## ScHfGa6 (P4/mmm, #123)
PET-OMat-S (machine-learned potential) results
isotropic shear modulus μ (Hill approximation): 34.80 GPa
isotropic Young's modulus in the Voigt–Reuss–Hill (VRH) scheme: 91.65 GPa
single-crystal elastic constant C11: 133.5 GPa
single-crystal elastic constant C12: 61.23 GPa
single-crystal elastic constant C13: 57.21 GPa
single-crystal elastic constant C33: 133.1 GPa

## NaCl-type tin arsenide
PET-OMAD-S (machine-learned potential) results
isotropic shear modulus μ (Hill approximation): 29.37 GPa
isotropic Young's modulus in the Voigt–Reuss–Hill (VRH) scheme: 77.20 GPa
single-crystal elastic constant C11: 134.7 GPa
single-crystal elastic constant C12: 36.55 GPa
single-crystal elastic constant C44: 20.55 GPa
Poisson's ratio νH in the Hill approximation: 0.314